Relaxed structures from a DFT study of these cases:
- P on Si's site with added H near the interface of HfO2/SiO2 on Si0.75Ge0.25(001) strained to Si
- P on Si's site near the interface of HfO2/SiO2 on Si0.75Ge0.25(001) strained to Si

They can include metastable forms and reference structures, such as a clean host or a free molecule. Learned potentials proposed many of the starting structures, and made any amorphous part.

A periodic cell (Ge22H5Hf33O130PSi99), relaxed in r2SCAN:
290
Lattice="10.8885 0 0 0 10.8885 0 1.0626 -0.3853 38.1647" pbc="T T T"
O 2.843 2.77 0.074
O 8.312 8.14 0.122
Si 4.05 3.866 0.223
Si 9.478 9.275 0.201
Si 1.596 1.753 0.327
Si 1.999 7.062 0.295
Si 4.068 9.395 0.278
Si 7.207 6.985 0.4
Si 7.504 1.807 0.488
Si 9.143 3.577 0.485
Ge 2.827 0.062 1.542
Si 0.244 8.143 1.5
Si 8.515 0.055 1.634
Si 5.677 2.779 1.608
Si 3.071 5.511 1.637
Ge 5.588 8.185 1.625
Ge 8.303 5.395 1.733
Ge 0.067 2.759 1.761
Si 4.293 1.381 2.938
Ge 1.557 4.217 2.993
Si 9.807 6.796 2.962
Si 1.518 9.528 2.97
Ge 7.018 9.618 2.966
Si 6.914 4.098 3.134
Si 4.335 6.812 3.106
Si 9.765 1.299 3.172
Ge 8.4 8.166 4.347
Si 5.612 0.046 4.37
Ge 2.929 2.743 4.355
Si 8.343 2.719 4.425
Si 0.202 5.513 4.431
Si 2.912 8.205 4.366
Si 0.255 -0.039 4.469
Si 5.647 5.479 4.513
Si 1.585 1.375 5.801
Si 6.973 1.373 5.751
Si 4.254 4.11 5.784
Si 9.732 4.103 5.774
Si 7.036 6.839 5.823
Si 1.565 6.86 5.752
Si 9.737 9.526 5.774
Si 4.283 9.555 5.766
Ge 8.349 0.009 7.138
Ge 5.605 2.718 7.143
Si 2.962 0.049 7.16
Si 0.204 2.74 7.157
Ge 2.904 5.489 7.159
Si 8.405 5.478 7.164
Si 5.654 8.205 7.167
Ge 11.066 8.152 7.166
Si 9.73 1.377 8.524
Si 1.536 4.114 8.545
Ge 6.992 4.126 8.531
Si 4.312 6.829 8.543
Ge 1.566 9.573 8.536
Si 4.288 1.369 8.588
Si 9.713 6.808 8.592
Si 7.002 9.549 8.57
Si 11.031 0.006 9.905
Ge 8.342 2.703 9.945
Si 2.941 2.797 9.892
Si 5.639 5.483 9.937
Si 11.084 5.459 9.943
Si 8.352 8.186 9.943
Si 5.669 0.023 9.953
Ge 2.962 8.191 9.952
Si 1.55 1.396 11.126
Si 4.298 4.134 11.334
Si 9.693 4.112 11.274
Si 1.554 6.82 11.31
Si 6.953 6.866 11.298
Si 4.388 9.525 11.324
Si 9.686 9.551 11.35
Si 6.987 1.35 11.405
Ge 2.96 0.1 12.493
Ge 11.036 2.648 12.532
Si 2.95 5.527 12.672
Ge 8.336 5.511 12.666
Si 11.1 8.197 12.679
Si 8.306 -0.042 12.802
Si 5.627 2.749 12.759
Ge 5.556 8.05 12.835
Ge 1.543 4.06 13.855
Si 1.652 9.607 13.885
Si 9.744 1.31 14.043
Si 4.273 1.329 14.071
Si 7.014 4.106 14.129
Si 9.754 6.851 14.073
Ge 6.981 9.477 14.305
Si 3.972 6.724 14.494
Si 2.62 2.497 15.213
Si 10.921 5.205 15.225
Si 0.521 0.186 15.293
Si 8.722 2.962 15.322
P 5.876 5.724 15.424
Si 3.253 8.818 15.403
Si 5.06 10.436 15.407
H 3.224 5.902 15.543
Si 8.243 7.841 15.593
O 1.539 1.387 15.748
O 9.809 4.104 15.804
O 7.047 6.691 15.844
H 0.785 5.811 16.34
O 3.085 3.276 16.563
O 8.184 2.182 16.653
O 11.127 10.273 16.705
H 5.321 0.005 16.803
O 5.294 5.317 16.832
O 2.439 8.723 16.861
O 8.829 8.012 17.126
Si 1.216 9.405 17.69
Si 2.614 3.385 18.102
O 6.497 3.46 18.119
Si 7.908 2.661 18.171
O 1.094 3.987 18.224
O 10.034 5.896 18.183
Si 5.381 4.596 18.292
Si 9.755 7.483 18.364
O 11.164 8.273 18.367
O 9.262 3.437 18.651
O 3.86 4.247 18.736
O 2.707 1.927 18.772
Si 10.526 4.476 18.813
O 1.883 10.306 18.858
O 7.531 1.421 19.105
O 5.999 5.558 19.433
Si 2.055 0.789 19.7
O 8.987 7.728 19.802
O 0.568 1.343 20.076
O 6.695 10.037 20.152
Si 7.566 0.508 20.424
O 10.749 4.704 20.387
O 9.159 0.226 20.641
O 2.924 0.567 21.039
Si 6.411 5.172 20.963
Si 10.407 1.035 21.24
O 7.849 4.507 21.237
Si 9.201 7.979 21.394
Hf 6.01 8.779 21.485
O 5.29 4.148 21.574
O 6.4 6.644 21.663
O 7.085 1.196 21.796
O 3.26 5.743 21.821
O 10.374 8.938 21.756
Hf 9.736 4.454 21.997
O 4.155 8.214 22.034
O 10.033 2.407 22.095
O 9.33 6.564 22.239
O 7.867 8.555 22.235
O 2.863 3.128 22.324
Si 3.9 4.351 22.347
O 1.557 7.681 22.313
O 11.078 0.273 22.505
Si 3.022 7.17 22.529
O 5.399 10.265 22.736
Hf 3.153 1.02 22.95
O 11.308 4.808 23.31
Hf 0.704 9.22 23.289
Hf 7.596 6.624 23.5
O 2.598 9.938 23.452
Hf 6.587 0.836 23.691
O 4.912 1.944 23.739
O 1.604 1.806 23.905
O 3.854 4.586 24.005
O 6.481 4.994 23.972
Hf 10.447 1.526 24.135
O 8.872 4.85 24.114
O 8.417 1.96 24.173
O 3.358 7.194 24.205
O 5.889 7.603 24.192
Hf 1.86 3.818 24.337
Hf 4.447 9.183 24.289
O 11.474 7.812 24.824
Hf 10.442 6.017 24.901
O 10.645 10.581 24.895
O 8.744 7.438 24.951
O 6.231 10.134 25.048
Hf 5.05 5.909 25.14
O 3.726 0.323 25.217
Hf 7.511 3.591 25.17
O 11.008 3.067 25.421
O 1.393 5.466 25.633
O 6.586 1.657 25.704
Hf 4.551 2.184 25.88
O 2.728 3 26.062
O 5.597 3.998 26.084
Hf 2.168 7.303 26.172
O 3.727 8.76 26.191
O 6.711 6.258 26.476
O 3.773 6.009 26.665
O 8.611 9.754 26.682
O 9.8 5.98 26.773
Hf 6.827 -0.26 26.915
Hf 8.307 7.572 26.946
O 1.463 0.762 27.005
O 1.29 9.105 27.029
Hf 10.53 10.403 26.951
O 8.005 3.742 27.061
Hf 3.027 10.46 27.066
O 9.931 1.437 27.184
Hf 0.948 2.701 27.32
O 4.699 0.875 27.511
O 6.501 8.801 27.713
Hf 6.518 4.901 28.047
O 1.959 6.891 28.231
O 9.982 7.932 28.18
O 7.274 1.117 28.347
O 10.397 3.898 28.36
Hf 8.885 2.478 28.534
O 2.249 3.777 28.479
O 4.914 3.653 28.606
Hf 3.389 5.456 28.652
O 8.03 6.159 28.704
Hf 9.962 5.838 28.913
O 5.234 6.373 29.004
O 2.777 9.71 29.027
O 10.627 10.32 29.032
Hf 0.842 8.496 29.138
Hf 5.606 1.866 29.36
O 0.931 1.852 29.501
Hf 5.771 8.313 29.546
O 7.307 3.455 29.557
O 5.419 10.471 29.817
O 3.736 1.494 30.05
O 11.078 6.92 30.271
O 9.285 1.867 30.428
Hf 2.362 2.954 30.359
O 2.915 5.096 30.537
O 7.388 8.19 30.521
Hf 10.905 0.475 30.743
Hf 3.617 10.35 30.678
O 9.541 4.655 30.889
O 4.408 8.455 31.043
O 0.92 9.347 31.045
O 5.854 2.494 31.391
Hf 7.933 3.23 31.55
O 1.952 0.843 31.754
O 1.056 3.675 31.806
Si 10.578 4.491 32.109
Si 7.714 8.388 32.092
O 3.502 3.363 32.228
O 7.074 4.916 32.221
Hf 11.167 7.854 32.301
O 9.884 0.08 32.432
O 2.394 7.198 32.414
O 9.174 7.825 32.357
O 7.466 9.936 32.463
Hf 2.515 5.169 32.615
Si 4.835 2.587 32.668
O 7.806 1.69 32.779
O 11.236 5.799 32.779
O 6.5 7.576 32.905
O 3.214 9.823 32.853
O 4.267 1.1 33.033
Si 8.409 0.231 33.075
Si 2.752 0.462 33.144
O 4.724 5.928 33.09
Hf 4.055 7.936 33.116
O 9.751 3.572 33.204
Si 6.374 5.922 33.238
O 5.443 3.308 33.999
O 11.196 8.712 34.087
O 1.925 0.768 34.459
O 2.439 5.175 34.576
O 8.26 0.049 34.698
O 7.184 5.823 34.651
Si 9.974 3.42 34.868
O 3.415 7.588 34.97
O 11.503 2.872 35.2
O 8.781 2.493 35.404
O 9.636 4.901 35.407
O 9.257 7.456 35.389
O 3.484 2.531 35.472
Si 5.111 2.786 35.528
Si 10.755 8.126 35.518
Si 1.952 1.951 35.579
Si 8.487 6.047 35.609
Si 2.436 6.427 35.598
Si 7.8 1.225 35.708
O 6.188 1.55 35.658
O 11.817 6.959 35.872
O 5.445 3.78 36.778
O 10.815 9.2 36.767
O 1.855 1.264 37.041
O 2.842 5.855 37.067
O 7.873 5.971 37.109
O 8.122 0.763 37.211
H 5.782 9.584 37.236
H 10.702 3.627 37.331
O 4.015 7.913 37.966

A periodic cell (Ge22H5Hf33O130PSi99, charge +2), relaxed in r2SCAN:
290
Lattice="10.8885 0 0 0 10.8885 0 1.0626 -0.3853 38.1647" pbc="T T T"
O 2.837 2.776 0.123
Si 4.043 3.874 0.2
O 8.313 8.144 0.17
Si 9.475 9.281 0.177
Si 1.584 1.761 0.307
Si 1.996 7.06 0.262
Si 4.071 9.402 0.255
Si 7.207 6.983 0.379
Si 7.5 1.81 0.456
Si 9.145 3.583 0.459
Ge 2.824 0.063 1.544
Si 0.247 8.149 1.494
Si 8.51 0.065 1.63
Si 5.679 2.787 1.602
Si 3.063 5.515 1.636
Ge 5.587 8.19 1.628
Ge 8.304 5.388 1.737
Ge 0.054 2.766 1.77
Si 4.291 1.387 2.916
Si 9.808 6.799 2.936
Ge 7.014 9.626 2.949
Ge 1.55 4.222 2.976
Si 1.513 9.531 2.962
Si 6.909 4.098 3.131
Si 4.327 6.817 3.096
Si 9.754 1.303 3.17
Si 5.605 0.051 4.379
Ge 2.926 2.744 4.364
Si 8.336 2.722 4.435
Si 0.187 5.51 4.441
Si 2.907 8.209 4.369
Ge 8.397 8.167 4.352
Si 0.249 -0.037 4.47
Si 5.64 5.481 4.515
Si 1.559 6.86 5.741
Si 1.575 1.378 5.798
Si 6.965 1.375 5.751
Si 4.249 4.114 5.78
Si 9.721 4.104 5.778
Si 7.028 6.841 5.816
Si 9.731 9.529 5.768
Si 4.275 9.558 5.761
Si 2.953 0.05 7.168
Ge 8.339 0.003 7.155
Ge 5.598 2.719 7.165
Si 11.086 2.742 7.168
Ge 2.892 5.486 7.175
Si 8.395 5.48 7.176
Si 5.647 8.209 7.174
Ge 11.061 8.153 7.176
Si 9.718 1.38 8.524
Ge 6.983 4.133 8.538
Si 4.304 6.831 8.539
Ge 1.557 9.577 8.535
Si 4.276 1.367 8.592
Si 1.526 4.112 8.554
Si 9.704 6.812 8.594
Si 6.989 9.545 8.579
Si 11.019 0.006 9.923
Si 2.934 2.796 9.908
Si 5.657 0.021 9.973
Ge 8.331 2.699 9.97
Si 5.628 5.488 9.96
Si 11.072 5.458 9.959
Ge 2.949 8.19 9.967
Si 8.348 8.185 9.958
Si 1.541 1.395 11.131
Si 4.288 4.133 11.344
Si 9.676 4.117 11.285
Si 1.54 6.821 11.318
Si 6.944 6.873 11.308
Si 4.37 9.524 11.327
Si 6.97 1.351 11.422
Si 9.674 9.551 11.361
Ge 2.94 0.1 12.525
Ge 11.026 2.645 12.559
Si 2.941 5.531 12.682
Ge 8.313 5.502 12.705
Si 11.089 8.196 12.699
Si 8.293 -0.043 12.818
Si 5.616 2.756 12.785
Ge 5.555 8.068 12.857
Ge 1.529 4.072 13.857
Si 1.637 9.602 13.904
Si 4.259 1.336 14.082
Si 9.731 1.304 14.055
Si 9.739 6.85 14.083
Si 6.993 4.102 14.172
Ge 6.969 9.489 14.327
Si 3.957 6.737 14.502
Si 2.599 2.509 15.24
Si 0.504 0.181 15.321
Si 10.914 5.208 15.256
Si 8.713 2.945 15.356
Si 3.238 8.827 15.435
Si 5.044 10.451 15.436
P 5.847 5.735 15.456
H 3.185 5.914 15.529
Si 8.236 7.842 15.627
O 1.52 1.391 15.74
O 9.806 4.095 15.791
O 7.031 6.699 15.828
H 0.784 5.82 16.36
O 3.061 3.301 16.567
O 8.2 2.147 16.671
O 11.118 10.263 16.717
H 5.328 0.015 16.826
O 5.245 5.374 16.853
O 2.424 8.722 16.874
O 8.823 8.011 17.137
Si 1.203 9.402 17.726
O 6.504 3.5 18.013
Si 2.599 3.386 18.124
Si 7.891 2.669 18.184
O 1.083 3.994 18.224
O 10.021 5.889 18.165
Si 5.376 4.603 18.304
Si 9.743 7.47 18.392
O 11.153 8.259 18.37
O 9.253 3.438 18.641
O 2.695 1.913 18.748
O 3.86 4.235 18.739
Si 10.514 4.479 18.833
O 1.872 10.309 18.87
O 7.451 1.467 19.129
O 6.008 5.547 19.437
Si 2.051 0.796 19.719
O 8.966 7.717 19.806
O 0.568 1.359 20.079
O 6.681 10.045 20.147
Si 7.546 0.516 20.43
O 10.737 4.722 20.394
O 9.151 0.259 20.581
O 2.931 0.575 21.04
Si 6.409 5.179 20.981
Si 10.389 1.048 21.232
O 7.845 4.506 21.231
Si 9.189 7.988 21.404
Hf 5.997 8.796 21.499
O 5.282 4.154 21.573
O 6.399 6.656 21.66
O 10.372 8.946 21.722
O 7.093 1.187 21.815
O 3.251 5.746 21.815
Hf 9.722 4.462 22.018
O 4.143 8.217 22.014
O 10.016 2.418 22.085
O 9.318 6.574 22.244
O 7.861 8.573 22.239
O 2.86 3.129 22.32
Si 3.891 4.357 22.349
O 1.546 7.686 22.302
O 11.04 0.275 22.497
Si 3.011 7.176 22.521
O 5.374 10.281 22.741
Hf 3.154 1.026 22.964
O 11.301 4.817 23.308
Hf 0.691 9.223 23.278
O 2.58 9.944 23.445
Hf 7.585 6.641 23.51
Hf 6.578 0.84 23.709
O 4.908 1.958 23.749
O 1.589 1.808 23.894
O 3.842 4.595 24.004
O 6.472 5.006 23.968
Hf 10.433 1.529 24.133
O 8.863 4.856 24.109
O 8.405 1.971 24.175
O 3.347 7.203 24.197
O 5.876 7.618 24.184
Hf 1.849 3.821 24.335
Hf 4.428 9.192 24.294
O 11.465 7.816 24.814
Hf 10.433 6.022 24.903
O 10.635 10.585 24.89
O 8.738 7.447 24.954
Hf 5.037 5.918 25.136
O 6.216 10.137 25.053
O 3.712 0.331 25.21
Hf 7.5 3.599 25.169
O 10.997 3.073 25.415
O 1.383 5.47 25.633
O 6.578 1.661 25.714
Hf 4.542 2.195 25.887
O 2.715 3.004 26.058
O 5.586 4.007 26.079
Hf 2.155 7.309 26.166
O 3.713 8.765 26.191
O 6.7 6.262 26.47
O 3.761 6.017 26.663
O 8.598 9.758 26.682
O 9.788 5.98 26.774
Hf 6.814 -0.261 26.92
Hf 8.294 7.578 26.948
Hf 10.516 10.409 26.944
O 1.448 0.768 27.004
O 1.274 9.109 27.024
O 7.992 3.745 27.062
Hf 3.012 10.467 27.06
O 9.918 1.444 27.179
Hf 0.932 2.707 27.311
O 4.683 0.877 27.512
O 6.495 8.794 27.714
Hf 6.503 4.905 28.041
O 1.937 6.89 28.227
O 9.968 7.931 28.182
O 7.261 1.115 28.352
O 10.383 3.898 28.364
Hf 8.869 2.48 28.527
O 2.235 3.777 28.478
O 4.898 3.647 28.595
Hf 3.371 5.459 28.641
O 8.015 6.158 28.704
Hf 9.947 5.84 28.906
O 5.217 6.37 29.003
O 2.761 9.706 29.018
O 10.613 10.322 29.029
Hf 0.828 8.5 29.128
Hf 5.59 1.866 29.35
O 0.917 1.852 29.506
Hf 5.762 8.308 29.541
O 7.288 3.454 29.556
O 5.399 10.458 29.807
O 3.725 1.49 30.06
O 11.06 6.926 30.277
O 9.265 1.866 30.431
Hf 2.35 2.951 30.351
O 2.902 5.101 30.536
O 7.379 8.188 30.524
Hf 10.889 0.477 30.735
Hf 3.598 10.343 30.666
O 9.523 4.651 30.896
O 4.395 8.448 31.046
O 0.917 9.35 31.04
O 5.846 2.484 31.393
Hf 7.918 3.226 31.537
O 1.94 0.845 31.761
O 1.047 3.678 31.805
Si 10.568 4.491 32.106
Si 7.7 8.395 32.091
O 3.492 3.367 32.228
O 7.067 4.912 32.229
Hf 11.151 7.852 32.275
O 9.873 0.077 32.434
O 2.38 7.201 32.417
O 9.159 7.837 32.376
O 7.446 9.943 32.464
Hf 2.502 5.172 32.595
Si 4.823 2.587 32.66
O 7.801 1.701 32.803
O 11.221 5.8 32.781
O 6.488 7.579 32.909
O 3.212 9.826 32.859
Si 8.399 0.234 33.066
Si 2.744 0.462 33.141
O 4.254 1.113 33.067
O 4.712 5.928 33.094
Hf 4.047 7.939 33.097
O 9.753 3.571 33.214
Si 6.361 5.926 33.23
O 5.431 3.313 33.997
O 11.203 8.702 34.085
O 1.92 0.768 34.466
O 2.418 5.168 34.573
O 8.255 0.045 34.698
O 7.172 5.827 34.654
Si 9.968 3.421 34.861
O 3.411 7.591 34.977
O 11.493 2.877 35.225
O 8.787 2.493 35.435
O 9.629 4.896 35.426
O 9.255 7.456 35.414
O 3.478 2.534 35.509
Si 5.103 2.787 35.509
Si 10.758 8.118 35.501
Si 1.943 1.957 35.566
Si 8.481 6.045 35.589
Si 2.43 6.428 35.573
Si 7.795 1.226 35.688
O 6.183 1.561 35.676
O 11.82 6.967 35.911
O 5.433 3.784 36.777
O 10.802 9.204 36.761
O 1.841 1.272 37.047
O 2.846 5.847 37.056
O 7.868 5.972 37.108
O 8.104 0.752 37.207
H 5.785 9.594 37.219
H 10.738 3.667 37.333
O 4.02 7.914 37.979

A periodic cell (Ge22H5Hf33O130PSi99, charge +1, net moment 1 μB), relaxed in r2SCAN:
290
Lattice="10.8885 0 0 0 10.8885 0 1.0626 -0.3853 38.1647" pbc="T T T"
O 2.897 2.682 0.085
O 8.37 8.057 0.148
Si 4.088 3.797 0.218
Si 9.519 9.209 0.204
Si 1.632 1.684 0.31
Si 2.042 6.989 0.279
Si 4.129 9.313 0.272
Si 7.248 6.915 0.401
Si 7.542 1.735 0.468
Si 9.191 3.496 0.476
Si 0.295 8.068 1.49
Ge 2.872 10.867 1.521
Si 5.723 2.702 1.596
Si 3.11 5.43 1.629
Ge 5.639 8.108 1.637
Si 8.554 10.871 1.625
Ge 8.349 5.31 1.721
Ge 0.111 2.677 1.763
Si 4.348 1.288 2.916
Si 9.864 6.704 2.942
Ge 1.611 4.125 2.986
Si 1.581 9.434 2.957
Ge 7.078 9.534 2.964
Si 6.971 4.003 3.12
Si 4.393 6.712 3.097
Si 9.818 1.205 3.164
Ge 2.988 2.643 4.34
Ge 8.462 8.07 4.334
Si 8.398 2.623 4.411
Si 0.252 5.416 4.421
Si 2.969 8.097 4.352
Si 5.666 10.841 4.359
Si 5.713 5.377 4.503
Si 0.315 10.749 4.453
Si 7.037 1.271 5.736
Si 1.628 6.748 5.74
Si 4.355 9.431 5.738
Si 1.654 1.263 5.782
Si 4.32 4.005 5.765
Si 9.795 3.992 5.758
Si 7.117 6.725 5.809
Si 9.808 9.417 5.761
Si 0.267 2.623 7.132
Ge 5.67 2.615 7.123
Ge 2.965 5.37 7.148
Si 5.727 8.078 7.145
Si 3.028 10.796 7.124
Ge 8.422 10.794 7.115
Si 8.498 5.374 7.162
Ge 0.25 8.044 7.162
Si 4.363 1.214 8.529
Si 9.812 1.257 8.51
Si 1.606 3.975 8.524
Ge 7.064 4.027 8.5
Si 4.367 6.719 8.525
Si 7.098 9.407 8.527
Ge 1.637 9.458 8.535
Si 9.836 6.678 8.608
Si 2.968 2.577 9.824
Ge 8.431 2.611 9.899
Si 5.683 5.358 9.905
Si 8.467 8.082 9.924
Si 5.766 10.771 9.881
Si 11.105 10.769 9.915
Si 0.347 5.337 9.979
Ge 3.034 8.078 9.964
Si 1.619 1.227 11.182
Si 4.368 3.862 11.188
Si 9.799 3.991 11.245
Si 7.05 6.74 11.225
Si 7.116 1.176 11.296
Si 4.456 9.447 11.295
Si 1.718 6.701 11.412
Si 9.831 9.39 11.379
Ge 11.091 2.526 12.549
Ge 3.034 -0.058 12.586
Si 5.723 2.522 12.598
Si 3.123 5.201 12.641
Ge 8.426 5.408 12.588
Si 8.443 -0.125 12.741
Ge 5.804 8.105 12.729
Si 11.202 8.035 12.805
Ge 1.533 3.996 13.884
Si 6.954 4.053 13.856
Si 1.846 9.372 14.038
Si 9.785 1.227 14.092
Si 4.324 1.319 14.073
Si 9.648 6.779 14.13
P 4.938 5.365 14.201
Ge 7.064 9.552 14.307
H 4.384 4.326 14.997
Si 10.861 5.15 15.225
Si 0.627 0.061 15.342
Si 2.641 2.471 15.252
Si 8.599 2.932 15.309
Si 5.185 10.534 15.472
O 1.64 1.278 15.739
O 9.755 4.018 15.743
Si 8.117 7.873 15.663
Si 3.53 8.765 15.725
Si 5.081 6.848 15.917
O 6.7 7.099 16.007
H 0.767 5.71 16.335
O 7.964 2.261 16.645
O 3.01 3.298 16.603
H 5.609 0.15 16.808
O 11.205 10.225 16.773
O 8.853 8.083 17.11
O 2.581 8.791 17.085
O 4.73 5.946 17.212
O 6.321 3.841 17.824
Si 1.253 9.395 17.832
Si 7.638 2.898 18.116
Si 2.499 3.381 18.148
O 9.975 5.926 18.108
O 0.956 3.949 18.21
Si 5.143 4.852 18.339
Si 9.737 7.507 18.364
O 11.187 8.222 18.395
O 9.061 3.558 18.585
O 2.6 1.899 18.753
O 3.712 4.24 18.829
Si 10.395 4.503 18.787
O 1.793 10.306 19.037
O 7.144 1.776 19.156
O 5.859 5.627 19.547
Si 1.976 0.84 19.793
O 8.936 7.759 19.772
O 11.393 1.432 20.145
O 6.566 10.238 20.135
O 10.625 4.754 20.349
Si 7.381 0.751 20.399
O 8.999 0.513 20.476
O 2.877 0.672 21.107
Si 6.329 5.264 21.052
Si 10.256 1.167 21.238
O 7.78 4.617 21.281
Si 9.154 8.071 21.363
Hf 5.954 8.927 21.473
O 10.351 9.026 21.642
O 5.237 4.217 21.665
O 6.338 6.759 21.707
O 6.983 1.346 21.835
O 3.222 5.838 21.826
Hf 9.672 4.565 22.016
O 4.112 8.319 22.044
O 9.941 2.533 22.116
O 9.279 6.682 22.249
O 7.823 8.685 22.18
O 1.51 7.778 22.292
O 2.795 3.226 22.378
Si 3.834 4.449 22.396
O 10.818 0.337 22.514
Si 2.973 7.269 22.527
O 5.34 10.371 22.75
Hf 3.103 1.115 23.023
O 11.254 4.912 23.308
Hf 11.511 9.304 23.258
Hf 7.537 6.734 23.511
O 2.502 10.031 23.457
Hf 6.519 0.94 23.731
O 4.855 2.059 23.799
O 1.493 1.867 23.877
O 3.775 4.702 24.041
O 6.428 5.102 23.979
O 8.814 4.944 24.116
Hf 10.352 1.595 24.161
O 8.336 2.053 24.19
O 3.301 7.294 24.202
O 5.84 7.705 24.227
Hf 1.784 3.891 24.343
Hf 4.385 9.267 24.291
O 11.419 7.893 24.796
O 10.592 -0.243 24.906
Hf 10.384 6.103 24.907
O 8.694 7.529 24.966
O 6.168 10.218 25.061
O 3.663 0.406 25.214
Hf 7.451 3.688 25.18
Hf 5.001 6.004 25.155
O 10.946 3.153 25.428
O 1.335 5.548 25.636
O 6.532 1.735 25.744
Hf 4.507 2.267 25.938
O 2.664 3.057 26.051
O 5.542 4.085 26.081
Hf 2.11 7.38 26.16
O 3.675 8.834 26.19
O 6.671 6.309 26.49
O 3.714 6.093 26.669
O 8.554 9.814 26.699
O 9.747 6.043 26.78
Hf 6.76 -0.214 26.934
O 1.41 0.821 27.007
Hf 8.254 7.634 26.964
O 1.231 9.158 27.03
Hf 10.474 10.46 26.951
O 7.957 3.798 27.07
Hf 2.971 10.519 27.073
O 9.881 1.498 27.172
Hf 0.893 2.759 27.316
O 4.658 0.894 27.521
O 6.456 8.833 27.718
Hf 6.468 4.944 28.056
O 1.898 6.946 28.23
O 9.921 7.982 28.204
O 7.239 1.154 28.361
O 10.349 3.947 28.366
Hf 8.837 2.526 28.535
O 2.208 3.826 28.471
O 4.876 3.646 28.567
Hf 3.319 5.519 28.639
O 7.976 6.2 28.721
Hf 9.908 5.885 28.919
O 5.179 6.395 29.006
O 2.726 9.752 29.025
O 10.585 10.372 29.035
Hf 11.676 8.543 29.14
Hf 5.573 1.895 29.369
O 0.897 1.9 29.503
O 7.263 3.496 29.566
Hf 5.738 8.333 29.552
O 5.383 10.484 29.814
O 3.704 1.517 30.056
Hf 2.34 2.988 30.346
O 11.036 6.955 30.278
O 9.248 1.905 30.428
O 2.892 5.126 30.532
O 7.353 8.199 30.532
Hf 10.875 0.517 30.741
Hf 3.581 10.369 30.675
O 9.508 4.68 30.906
O 4.37 8.471 31.043
O 0.884 9.378 31.047
O 5.83 2.51 31.396
Hf 7.905 3.253 31.554
O 1.923 0.864 31.757
O 1.037 3.703 31.799
Si 10.555 4.509 32.114
Si 7.683 8.415 32.097
O 3.483 3.388 32.224
O 7.053 4.939 32.231
Hf 11.137 7.876 32.295
O 9.857 0.105 32.426
O 2.367 7.218 32.419
O 9.145 7.862 32.374
O 7.429 9.968 32.445
Hf 2.49 5.191 32.603
Si 4.808 2.603 32.668
O 7.783 1.717 32.795
O 11.209 5.819 32.784
O 6.476 7.603 32.924
O 3.189 9.838 32.853
O 4.238 1.12 33.038
Si 8.382 0.251 33.062
Si 2.726 0.476 33.139
O 4.704 5.948 33.094
Hf 4.029 7.954 33.117
O 9.75 3.573 33.213
Si 6.353 5.947 33.246
O 5.426 3.309 34.005
O 11.192 8.703 34.102
O 1.907 0.768 34.464
O 2.424 5.162 34.566
O 8.251 0.039 34.684
O 7.17 5.835 34.659
Si 9.972 3.41 34.87
O 3.399 7.583 34.98
O 11.5 2.867 35.221
O 8.789 2.476 35.424
O 9.628 4.886 35.42
O 9.253 7.443 35.411
O 3.482 2.522 35.494
Si 5.111 2.77 35.524
Si 10.757 8.102 35.522
Si 1.949 1.944 35.583
Si 8.48 6.034 35.607
Si 2.431 6.408 35.59
Si 7.802 1.207 35.7
O 6.19 1.538 35.662
O 11.814 6.935 35.893
O 5.457 3.752 36.787
O 10.827 9.169 36.782
O 1.867 1.235 37.044
O 2.852 5.808 37.052
O 7.874 5.936 37.116
O 8.13 0.714 37.199
H 5.857 9.495 37.236
H 10.764 3.562 37.334
O 4.085 7.822 37.971
